monoclinic HfO2 [P21/c], S_{O}–Va_{Hf} complex, minimum-energy configuration at every charge state
functional: HSE06
remark: an unsure charge correction; not checked against measurements
relaxation volume (charge -4, Fermi level at the valence band top): 8.9 Å³
relaxation volume (charge -4, Fermi level at the conduction band bottom): 8.7 Å³

tetragonal HfSiO4 [I41/amd], vanadium-for-Hf substitution, charge 0, spin 1/2, about D2d symmetry, nucleus: O with 1 Si at 1.63 Å and 2 Hf at 2.12 to 2.26 Å, 4.33 Å from the atom with the most spin, mean of 8 alike
functional: DD-PBE0 on HSE06 geometries
remark: the sign means little, as η is near 1
quadrupole coupling eQVzz/h of ¹⁷O: -2.90 MHz

Ti-site Mo at the (113) twin boundary in the C54 phase of TiSi2, one solute atom per 0.72 nm², substituted for Ti lying 2.0 Å from the boundary plane, a and c taken as the shortest and longest axes
functional: r²SCAN
remark: not checked against measurements
segregation energy from a substitutional site in bulk TiSi2 (negative if bound): 0.34 eV

TiTaN2 [I41/amd], Pd migration by the vacancy mechanism, an ordered alloy, on N's site, paired with a vacancy of N
functional: r²SCAN
remark: this method missed its lab check
activation energy of diffusion at a fixed vacancy concentration: 2.62 eV

transition state for conversion of SiH2(CH3)2 and H2 into SiH3CH3 and CH4 by homogeneous vapor-phase protonolysis, singlet PES
functional: ωB97X-D3(BJ)
magnitude of the imaginary frequency: 1591 cm-1
Si-H distance (additional bond between the two reactants): 1.65 Å
Si-H Mayer bond order (additional bond between the two reactants): 0.32
total Hirshfeld charge on the first reactant's atoms: 0.04 e

HfN(100), Hf/N-terminated: cyclo[CCHCHCHCH]* → cyclo[CCCHCHCH]* + H*
functional: optB88-vdW//rev-vdW-DF2
remark: not checked against measurements
reaction energy (each species adsorbed separately): 0.59 eV

Co atom dissolved interstitially in amorphous Hf2Si2O5N2, charge q = 0, average of all cells
functional: r²SCAN
remark: a learned potential made the glass
Bader charge of Co (at the start of migration): 0.25 e
net spin moment (at the start of migration): 1 μB
distance from Co to its nearest atom (at the start of migration): 1.93 Å
strain energy of the glass (at the start of migration): 1.92 eV

hexagonal TaB2 [P6/mmm], vacancy-mediated migration of Be, substitutional on the Ta site, paired with V_Ta
functional: RPBE on r2SCAN geometries
remark: not checked against measurements
solute-vacancy binding energy (positive if they attract): 0.47 eV